| Compound | Space group | System | Theory | Remark | Result |
|---|---|---|---|---|---|
| Co | Fm-3m, #225 | unsupported 0.2-nm-thick nanosheet with (111) faces, made, 1-atomic-layer slab, [10-1] transport direction, 300 K | PBEsol | not checked against measurements | ballistic electrical conductance per unit transverse length 8.21 G₀/nm; area-normalized ballistic conductance 3.18 ×10¹⁵ S/m²; ratio of ballistic conductance per cross-sectional area to that of the bulk 1.91; conductivity relative to bulk at the same constant relaxation time 2.20; relative contribution of the majority spin channel to the total ballistic conductance 22 % |
| Pt | Fm-3m, #225 | unsupported 0.9-nm-thick nanosheet with (111) faces, made, at 300 K, for charge transport in the [1-21] direction in a slab of 4 atomic planes | PBEsol | not checked against measurements | ballistic electrical conductance per unit width with a rigid -0.2 eV shift of the Fermi level 21.1 G₀/nm; ballistic electrical conductance per unit width with a rigid -0.1 eV shift of the Fermi level 20.8 G₀/nm; ballistic electrical conductance per unit width with a rigid +0.1 eV shift of the Fermi level 17.8 G₀/nm; ballistic electrical conductance per unit width with a rigid +0.2 eV shift of the Fermi level 16.3 G₀/nm |
| Ta | Im-3m, #229 | unsupported 0.7-nm-thick nanosheet with (110) faces, made, slab of 3 atomic layers, ordered O adlayer (6.5 atoms/nm²) on the top surface, 300 K, transport along [001] | r2SCAN | not checked against measurements | ballistic electrical conductance per unit transverse length 9.73 G₀/nm; area-normalized ballistic conductance 1.07 ×10¹⁵ S/m²; ratio of ballistic conductance per cross-sectional area to that of the bulk 0.610; conductivity relative to bulk at the same constant relaxation time 0.454; G_bal/G_bal,clean along the same crystal direction 0.587 |
| Ag | Fm-3m, #225 | unsupported 1.16-nm-thick nanosheet with (110) faces, made, at 300 K, for charge transport in the [1-10] direction in a slab of 8 atomic planes | r2SCAN | not checked against measurements | ballistic electrical conductance per unit width with a rigid -0.2 eV shift of the Fermi level 13.7 G₀/nm; ballistic electrical conductance per unit width with a rigid -0.1 eV shift of the Fermi level 14.0 G₀/nm; ballistic electrical conductance per unit width with a rigid +0.1 eV shift of the Fermi level 14.3 G₀/nm; ballistic electrical conductance per unit width with a rigid +0.2 eV shift of the Fermi level 14.4 G₀/nm |
| CoAl | Pm-3m, #221 | unsupported 1.2-nm-thick nanosheet with (110) faces, made, slab of 6 atomic layers, ordered N adlayer (8.9 atoms/nm²) on the top surface, 300 K, transport along [001] | PBEsol | not checked against measurements; the adsorbed layer is unstable against desorbing as molecules | ballistic electrical conductance per unit width with a rigid -0.2 eV shift of the Fermi level 10.1 G₀/nm; ballistic electrical conductance per unit width with a rigid -0.1 eV shift of the Fermi level 8.91 G₀/nm; ballistic electrical conductance per unit width with a rigid +0.1 eV shift of the Fermi level 7.83 G₀/nm; ballistic electrical conductance per unit width with a rigid +0.2 eV shift of the Fermi level 8.29 G₀/nm |
| Nb | Im-3m, #229 | unsupported 0.66-nm-thick nanosheet with (100) faces, made, at 300 K, for charge transport in the [011] direction in a slab of 4 atomic planes | PBEsol on rescaled r2SCAN geometries | not checked against measurements; functionals differ widely on its moments | ballistic electrical conductance per unit transverse length 11.0 G₀/nm; area-normalized ballistic conductance 1.29 ×10¹⁵ S/m²; ratio of ballistic conductance per cross-sectional area to that of the bulk 0.675; conductivity relative to bulk at the same constant relaxation time 0.380; relative contribution of the majority spin channel to the total ballistic conductance 50 % |
| Pd2Si | P-62m | free-standing 0.55 nm thick (0001) film, 3 atomic layers, both faces Pd/Si-terminated and cut 1.75 Å above the next Pd/Si layer, 300 K, current along [11-20] | RPBE on rescaled r2SCAN geometries | not checked against measurements | ballistic electrical conductance per unit transverse length 5.11 G₀/nm; area-normalized ballistic conductance 0.717 ×10¹⁵ S/m²; ratio of ballistic conductance per cross-sectional area to that of the bulk 2.00; conductivity relative to bulk at the same constant relaxation time 1.26 |
| NiSi | Pnma, #62 | unsupported 0.67-nm-thick nanosheet with (010) faces, made, slab of 4 atomic layers, ordered O adlayer (3.5 atoms/nm²) on the top surface, 300 K, transport along [001] | PBEsol on rescaled r2SCAN geometries | not checked against measurements | ballistic electrical conductance per unit width with a rigid -0.2 eV shift of the Fermi level 2.89 G₀/nm; ballistic electrical conductance per unit width with a rigid -0.1 eV shift of the Fermi level 2.99 G₀/nm; ballistic electrical conductance per unit width with a rigid +0.1 eV shift of the Fermi level 2.61 G₀/nm; ballistic electrical conductance per unit width with a rigid +0.2 eV shift of the Fermi level 3.46 G₀/nm |
| Al3Sc | Pm-3m, #221 | unsupported 3.07-nm-thick nanosheet with (111) faces, made, slab of 13 atomic layers, ordered H adlayer (3.5 atoms/nm²) on the top surface, 300 K, transport along [10-1] | r2SCAN | not checked against measurements | ballistic electrical conductance per unit transverse length 14.7 G₀/nm; area-normalized ballistic conductance 0.372 ×10¹⁵ S/m²; ratio of ballistic conductance per cross-sectional area to that of the bulk 0.651; conductivity relative to bulk at the same constant relaxation time 0.460; G_bal/G_bal,clean along the same crystal direction 0.987 |
| Os | P63/mmc, #194 | unsupported 0.69-nm-thick nanosheet with (11-20) faces, made, at 300 K, for charge transport in the [0001] direction in a slab of 5 atomic planes | RPBE on rescaled r2SCAN geometries | not checked against measurements | ballistic electrical conductance per unit transverse length 12.3 G₀/nm; area-normalized ballistic conductance 1.38 ×10¹⁵ S/m²; ratio of ballistic conductance per cross-sectional area to that of the bulk 0.975; conductivity relative to bulk at the same constant relaxation time 0.483 |
| MoSi2 | I4/mmm, #139 | unsupported 1.78-nm-thick nanosheet with (101) faces, made, 18 atomic planes, Si termination top and bottom, bulk-truncated d12(Si–Mo) = 0.99 Å, 300 K, I ∥ [1-1-1] | RPBE on rescaled r2SCAN geometries | not checked against measurements | ballistic electrical conductance per unit width with a rigid -0.2 eV shift of the Fermi level 7.86 G₀/nm; ballistic electrical conductance per unit width with a rigid -0.1 eV shift of the Fermi level 7.17 G₀/nm; ballistic electrical conductance per unit width with a rigid +0.1 eV shift of the Fermi level 6.52 G₀/nm; ballistic electrical conductance per unit width with a rigid +0.2 eV shift of the Fermi level 5.38 G₀/nm |
| RuAl | Pm-3m, #221 | unsupported 0.78-nm-thick nanosheet with (111) faces, made, 9-atomic-layer slab, Al termination on both surfaces, ordered Cl overlayer adsorbed on the upper one at a coverage of 6.5 atoms/nm², 300 K, current ∥ [1-21] | PBEsol on rescaled r2SCAN geometries | not checked against measurements | ballistic electrical conductance per unit transverse length 5.12 G₀/nm; area-normalized ballistic conductance 0.513 ×10¹⁵ S/m²; ratio of ballistic conductance per cross-sectional area to that of the bulk 0.373; conductivity relative to bulk at the same constant relaxation time 0.200; G_bal/G_bal,clean along the same crystal direction 0.958 |
| Mo3Si | Pm-3n, #223 | unsupported 0.78-nm-thick nanosheet with (110) faces, made, 9 atomic layers, Si-terminated on both sides, T = 300 K, transport along [1-10] | PBEsol on rescaled r2SCAN geometries | not checked against measurements | ballistic electrical conductance per unit width with a rigid -0.2 eV shift of the Fermi level 4.78 G₀/nm; ballistic electrical conductance per unit width with a rigid -0.1 eV shift of the Fermi level 5.75 G₀/nm; ballistic electrical conductance per unit width with a rigid +0.1 eV shift of the Fermi level 4.78 G₀/nm; ballistic electrical conductance per unit width with a rigid +0.2 eV shift of the Fermi level 5.13 G₀/nm |
| WSi2 | I4/mmm, #139 | unsupported 1.17-nm-thick nanosheet with (001) faces, made, 9 atomic planes, Si termination top and bottom, bulk-truncated d12(Si–W) = 1.29 Å, 300 K, I ∥ [010] | PBEsol on rescaled r2SCAN geometries | not checked against measurements | ballistic electrical conductance per unit transverse length 6.15 G₀/nm; area-normalized ballistic conductance 0.408 ×10¹⁵ S/m²; ratio of ballistic conductance per cross-sectional area to that of the bulk 3.00; conductivity relative to bulk at the same constant relaxation time 1.80 |
| Mo | Im-3m | free-standing 2.9 nm thick (110) film, 13 atomic layers, with 7.1 H atoms/nm² adsorbed in an ordered layer on the top face, 300 K, current along [1-1-1] | PBEsol on rescaled r2SCAN geometries | not checked against measurements | ballistic electrical conductance per unit transverse length 44.3 G₀/nm; area-normalized ballistic conductance 1.19 ×10¹⁵ S/m²; ratio of ballistic conductance per cross-sectional area to that of the bulk 0.923; conductivity relative to bulk at the same constant relaxation time 0.741; G_bal/G_bal,clean along the same crystal direction 0.900 |
| NiAl | Pm-3m | free-standing 1.42 nm thick (110) film, 7 atomic layers, 300 K, current along [1-10] | PBEsol on rescaled r2SCAN geometries | not checked against measurements | ballistic electrical conductance per unit transverse length 17.2 G₀/nm; area-normalized ballistic conductance 0.938 ×10¹⁵ S/m²; ratio of ballistic conductance per cross-sectional area to that of the bulk 0.910; conductivity relative to bulk at the same constant relaxation time 0.784 |
| CoSi2 | Fm-3m | free-standing 1.13 nm thick (110) film, 6 atomic layers, with 5 O atoms/nm² adsorbed in an ordered layer on the top face, 300 K, current along [001] | r2SCAN | not checked against measurements | ballistic electrical conductance per unit width with a rigid -0.2 eV shift of the Fermi level 7.56 G₀/nm; ballistic electrical conductance per unit width with a rigid -0.1 eV shift of the Fermi level 6.80 G₀/nm; ballistic electrical conductance per unit width with a rigid +0.1 eV shift of the Fermi level 6.73 G₀/nm; ballistic electrical conductance per unit width with a rigid +0.2 eV shift of the Fermi level 6.40 G₀/nm |
| TiSi2 | Fddd, #70 | unsupported 1.49-nm-thick nanosheet with (001) faces, made, a < b < c, 7 atomic layers thick, T = 300 K, transport along [1-10] | PBEsol on rescaled r2SCAN geometries | not checked against measurements | ballistic electrical conductance per unit width with a rigid -0.2 eV shift of the Fermi level 8.71 G₀/nm; ballistic electrical conductance per unit width with a rigid -0.1 eV shift of the Fermi level 7.28 G₀/nm; ballistic electrical conductance per unit width with a rigid +0.1 eV shift of the Fermi level 7.45 G₀/nm; ballistic electrical conductance per unit width with a rigid +0.2 eV shift of the Fermi level 9.90 G₀/nm |
| TaAs | I41md, #109 | unsupported 0.45-nm-thick nanosheet with (112) faces, made, 4 atomic layers thick, inequivalent surfaces, Ta termination on top, current in the [11-1] direction at 300 K | PBEsol + non-self-consistent spin-orbit coupling on rescaled r2SCAN geometries | not checked against measurements; very sensitive to the Fermi level | ballistic electrical conductance per unit width with a rigid -0.2 eV shift of the Fermi level 2.80 G₀/nm; ballistic electrical conductance per unit width with a rigid -0.1 eV shift of the Fermi level 1.39 G₀/nm; ballistic electrical conductance per unit width with a rigid +0.1 eV shift of the Fermi level 1.15 G₀/nm; ballistic electrical conductance per unit width with a rigid +0.2 eV shift of the Fermi level 2.27 G₀/nm |
| TaN | P-6m2, #187 | unsupported 1.78-nm-thick nanosheet with (10-10) faces, made, 14 atomic layers thick, inequivalent surfaces, Ta termination on top, current in the [1-210] direction at 300 K | r2SCAN | not checked against measurements | ballistic electrical conductance per unit transverse length 9.54 G₀/nm; area-normalized ballistic conductance 0.415 ×10¹⁵ S/m²; ratio of ballistic conductance per cross-sectional area to that of the bulk 11.6; conductivity relative to bulk at the same constant relaxation time 11.6 |
| Al | Fm-3m | free-standing 0.69 nm thick (111) film, 3 atomic layers, with 7.3 Cl atoms/nm² adsorbed in an ordered layer on the top face, 300 K, current along [1-21] | PBEsol on rescaled r2SCAN geometries | not checked against measurements; partly reconstructed from the ideal cut; the adsorbed atoms are so close that they probably repel and overlap | ballistic electrical conductance per unit width with a rigid -0.2 eV shift of the Fermi level 12.2 G₀/nm; ballistic electrical conductance per unit width with a rigid -0.1 eV shift of the Fermi level 12.6 G₀/nm; ballistic electrical conductance per unit width with a rigid +0.1 eV shift of the Fermi level 13.8 G₀/nm; ballistic electrical conductance per unit width with a rigid +0.2 eV shift of the Fermi level 13.9 G₀/nm |
| IrAl | Pm-3m, #221 | unsupported 2.33-nm-thick nanosheet with (110) faces, made, at 300 K, for charge transport in the [1-10] direction in a slab of 11 atomic planes | PBEsol + non-self-consistent spin-orbit coupling on rescaled r2SCAN geometries | not checked against measurements | ballistic electrical conductance per unit transverse length 7.44 G₀/nm; area-normalized ballistic conductance 0.248 ×10¹⁵ S/m²; ratio of ballistic conductance per cross-sectional area to that of the bulk 0.808; conductivity relative to bulk at the same constant relaxation time 0.603 |
| W | Im-3m, #229 | unsupported 2.24-nm-thick nanosheet with (110) faces, made, at 300 K, for charge transport in the [1-1-1] direction in a slab of 10 atomic planes | PBEsol on rescaled r2SCAN geometries | not checked against measurements | ballistic electrical conductance per unit width with a rigid -0.2 eV shift of the Fermi level 28.2 G₀/nm; ballistic electrical conductance per unit width with a rigid -0.1 eV shift of the Fermi level 28.7 G₀/nm; ballistic electrical conductance per unit width with a rigid +0.1 eV shift of the Fermi level 33.3 G₀/nm; ballistic electrical conductance per unit width with a rigid +0.2 eV shift of the Fermi level 35.6 G₀/nm |
| Au | Fm-3m, #225 | unsupported 0.71-nm-thick nanosheet with (111) faces, made, at 300 K, for charge transport in the [10-1] direction in a slab of 3 atomic planes | r2SCAN | not checked against measurements | ballistic electrical conductance per unit width with a rigid -0.2 eV shift of the Fermi level 8.20 G₀/nm; ballistic electrical conductance per unit width with a rigid -0.1 eV shift of the Fermi level 8.72 G₀/nm; ballistic electrical conductance per unit width with a rigid +0.1 eV shift of the Fermi level 9.04 G₀/nm; ballistic electrical conductance per unit width with a rigid +0.2 eV shift of the Fermi level 8.96 G₀/nm |